| formula | space group | case | functional | remark | result | experiment |
|---|---|---|---|---|---|---|
| Zn$_4$AgInY$_6$ | No. 139 | - | LDA | - | density of states within about 0.4 eV of the Fermi level 0.884 states/eV per atom | - |
| GaSe | No. 58 | - | r²SCAN | - | lowest optical phonon at the zone centre (negative if imaginary) 52.95 cm⁻¹; mean electronic relative permittivity 7.540; long-wavelength refractive index (mean over directions) 2.746 | GaSe (phase not stated): electronic permittivity 6.55, refractive index 3 (at 514 nm) |
| ordered Ge$_{0.25}$Si$_{0.75}$O$_2$ | No. 10 | - | HSE | - | computed smallest direct gap 6.098 eV | - |
| SnAg$_2$GeBr$_6$ | No. 146 | - | GGA-PBEsol | - | lowest optical phonon at the zone centre (negative if imaginary) 28.78 cm⁻¹; mean electronic relative permittivity 6.364; long-wavelength refractive index (mean over directions) 2.523 | - |
| CdPbF6 | R-3 | on the lattice of CdRhF6 | GGA-PBEsol | - | lowest optical phonon at the zone centre (negative if imaginary) 77.52 cm⁻¹ | - |
| B7N5P2 | I-4m2 | - | r²SCAN | without LO-TO splitting | highest zone-center phonon 1134 cm⁻¹ | - |
| AgNaS | No. 187 | - | GGA-PBEsol | - | computed band gap 0.00 eV | - |
| ordered Sn$_{0.5}$Ge$_{0.5}$ | No. 186 | +1% axial strain in the [0001] direction | HSEsol | - | computed band gap 0.00 eV | - |
| Bi$_3$SbO$_2$Te$_4$ | No. 8 | - | MACE-MPA-0+D3(BJ) (machine-learned potential) | - | bulk modulus 39 GPa | - |
| AlZnAu$_2$Mg | No. 156 | - | LAK | - | density of states within about 0.2 eV of the Fermi level 0.226 states/eV per atom | - |
| Sc$_4$AsSb$_2$Bi | No. 10 | -3.6% biaxial strain parallel to (001) | GGA-PBEsol | without LO-TO splitting | highest zone-center phonon 269 cm⁻¹ | - |
| CuZn5 | R32 | - | r²SCAN | - | density 8.063 g/cm³; mean distance to the nearest neighbour 2.621 Å; lattice constant a 4.689 Å; lattice constant c 12.67 Å; mean distance from the Cu site to its 12 nearest neighbours 2.663 Å | - |